r2SCAN on HSE06 geometries run on wurtzite GaN [P63mc], Sc on Ga's site next to interstitial N, charge +2, spin 1/2, about Cs symmetry, nucleus: Ga with 3 N at 1.87 Å, 2.56 Å from the atom with the most spin finished: ⁶⁹Ga quadrupole coupling constant = 105 MHz, N↑ − N↓ in the atom's Voronoi cell = 0.000 electrons
PBEsol on HSE06 geometries run on monoclinic Ga₂O₃, defect pair of a Li dopant on a Ga site and a S dopant on an O site (LiGa–SO), charge +1, spin 1/2, on the Ga site with 4 O at a mean 1.84 Å and the O site with 3 Ga at a mean 1.91 Å, about C1 symmetry, nucleus: Ga with 5 O at 1.93 to 2.07 Å and 1 S at 2.38 Å, 2.38 Å from the atom with the most spin (remark: this charge is never the stable one; the sign means little, as η is near 1) finished: ⁶⁹Ga quadrupole coupling constant = 9.02 MHz